crystal; space group; functional; TCR at 300 K [% per K]; ρ(77 K) [uOhm cm]; ρ_wire (8 nm, 300 K, best of three axes) [uOhm cm]; current-weighted carrier mean free path ℓ (300 K) [nm]; Drude scattering time τ at 300 K [fs]; electronic thermal conductivity from the Wiedemann–Franz law at 300 K [W/m-K]
rhombohedral Zr2B; R-3m; r2SCAN; 0.37; 6.8; 46; 4.3; 8.4; 17
A15 Nb3Ir; -; PBEsol with spin–orbit coupling; 0.37; 7.4; 65; 3.1; 6.6; 14